DFT results

Compound & System & Theory & Remark & Activation barrier from the separately adsorbed reactants [eV] \\
\hline
surface step Rh(CH$_{2}$CHCH$_{2}$)(CO)$_{2}$* + O* → Rh(CH$_{2}$CHCH$_{2}$)(CO)* + CO$_{2}$* on an Rh(211) slab carrying 7.5 preadsorbed O atoms per nm² & surface cell area 1.07 nm² & optB88-vdW//rev-vdW-DF2 & the same calculation in rev-vdW-DF2 missed its lab check on clean surfaces' barriers; the layer rearranges into a higher form than its reference, and a lower one may exist; the barrier may be too low, as DFT didn't follow the whole path; DFT didn't follow the whole path & 1.34 \\